First-principles data

## one excess H₂O, molecular or hydrolysed into two hydroxyls, in a-GaZnO (Ga:Zn = 1:2), at a site beside a void where it rests at charge 0 as two hydroxyls, with O bonded to Zn at 1.98 Å, Zn at 2.00 Å, Zn at 2.11 Å, and O bonded to Zn at 1.89 Å, Zn at 1.94 Å, Zn at 2.22 Å
r2SCAN results
remark: a learned potential made the glass; not checked against measurements, and a related check on crystals missed; one site in one model
energy of the dissociated state (two OH groups) relative to the molecular state: -0.72 eV

## incorporated water (one molecule, as H2O or two hydroxyls) in low-density InGaZnO4 glass (ρ = 5.53 g·cm⁻³), averaged over void-adjacent sites
HISS results
remark: a learned potential made the glass; not checked against measurements, and a related check on crystals missed
energy of the dissociated state (two OH groups) relative to the molecular state: -0.52 eV